DFT results

GaLuO3 (R3c, No. 161)
functional: DFT-PBEsol
bulk modulus: 160 GPa

YCo4B (P6/mmm)
functional: DFT-PBEsol
magnetic moment: 0.6 μ_B/atom
experiment: saturation moment per atom = 0.442 μB (CeCo4B type, 4.2 K)

Al3P2As (P3m1), Ti substituting for Al (next to 4 P), 1 in 12
functional: DFT-PBEsol
unit-cell parameter a: 3.929 Å
c-axis length: 9.607 Å
average distance from the dopant site to its 4 nearest neighbors: 2.418 Å
lattice volume change on a per-atom basis: 0.678 %

2H-GaCuO2 (P63/mmc), neutral H interstitial, 32-atom cell, from the pure elements
functional: PBE+D4
remark: doubtful: it includes the strain energy of another functional's geometry
formation energy E_f: 0.6 eV

Pt2GeSi (P21/m)
functional: PET-MAD-S 1.6 (machine-learned potential)
V/N: 16 Å³/atom

Cu2ReBr6 (R-3, No. 148)
functional: rev-vdW-DF2
unit-cell parameter a: 6.573 Å
c-axis length: 18.34 Å
ρ: 5.757 g cm⁻³
mean nearest-neighbour distance: 2.392 Å
avg. interlayer spacing: 6.112 Å

TaSi3C4 (Cm, No. 8)
functional: DFT-PBEsol
mean density of states in a window of roughly ±0.4 eV centred on EF: 0.291 states/eV per atom

AlB2, (11-20) film, about 8 Å thick
functional: DFT-PBEsol
mean density of states in a window of roughly ±0.2 eV centred on EF: 0.176 states/eV per atom